{"compound": "wz-GaN with a cation-site B concentration of 16.7%", "system": "(0001) thin film under +1% biaxial strain, one quasirandom Ga40B8N48 supercell, monodomain state", "method": "PBEsol", "remark": "not checked against measurements; linear only in small strains", "piezoelectric constant e31 [C/m²]": -0.18, "piezoelectric constant e15 [C/m²]": -0.11, "piezoelectric constant e31,f of a clamped film [C/m²]": -0.24}
{"compound": "wz-ZnO with a cation-site Be concentration of 50%", "system": "σ = 0, monodomain, single SQS configuration, Zn24Be24O48", "method": "HSE06", "remark": "not checked against measurements", "piezoelectric constant e31 [C/m²]": -0.45, "piezoelectric constant e15 [C/m²]": -0.23, "piezoelectric constant e31,f of a clamped film [C/m²]": -0.39}
{"compound": "polar orthorhombic (Pca21) HfO2 with Sr on 9.38% of the cation sites and compensating vacancies on 4.69% of the O sites", "system": "stress-free, one quasi-random Hf29Sr3O61 cell, single domain, axis 1 the long one and 3 along the polarization as counted from fluorite", "method": "HSE06", "remark": "not checked against measurements; the polar phase is strongly distorted", "piezoelectric constant e31 [C/m²]": 0.82, "piezoelectric constant e32 [C/m²]": 0.83, "piezoelectric constant e15 [C/m²]": 0.85, "piezoelectric constant e24 [C/m²]": 1.73}
{"compound": "ZrO2:(Ba,W) in the polar Pca2₁ phase, on 6.25% and 6.25% of cation sites respectively", "system": "zero external stress, one Zr28Ba2W2O64 SQS supercell, one domain, index 1 for the long axis and 3 for the polar axis, pointing along P relative to fluorite", "method": "PBEsol", "remark": "not checked against measurements", "piezoelectric constant e31 [C/m²]": -3.11, "piezoelectric constant e32 [C/m²]": -1.91, "piezoelectric constant e15 [C/m²]": -0.37, "piezoelectric constant e24 [C/m²]": 0.97}